Computed values

An O atom (bonded to 1 In, 1 Ga and 1 Zn; 2.58 Å from the defect) at interstitial H (charge -1; as H on metal; nearest metals Zn at 1.6 Å, In at 1.8 Å, Zn at 3.0 Å, Ga at 3.2 Å and In at 3.3 Å) in melt-quenched amorphous InGaZnO₄ (quench rate 270 K/ps) was studied in r2SCAN (remark: not checked against measurements; a learned potential made the glass; usually not the lowest form at this charge; includes a lasting rearrangement of the glass; without the cell's charged background, about 0.2 eV higher per unit of positive charge; with the core hole its sign may differ), where its initial-state ΔBE(O 1s) vs. the O mean in the defect-free film equals -0.38 eV and its initial-state ΔBE(O 1s) vs. the same atom without the defect equals -0.03 eV.
Mo(CO)₆ on Si-CH₃-terminated α-cristobalite SiO₂(101) (4.9 Si-CH₃ per nm²) (adsorbed without dissociation, 0.61/nm²) was studied in rev-vdW-DF2//r2SCAN+rVV10 (remark: not checked against measurements), where its adsorption energy E_ads (negative = exothermic) equals -0.28 eV.